- cadmium oxide (CdO) in I4/mcm, tetragonal, (110)-oriented surface, slab thickness = 10.8 Å: N12-SX theoretical band gap E_g 1.23 eV; vs observed: bulk CdO (Fm-3m): optical gap = 2.3 eV
- CoAg2Al2 in I4mm, Cd substituting for Al (12-fold site), 1 in 10: TM (remark: doubtful) cell spin magnetic moment 3.548 μ_B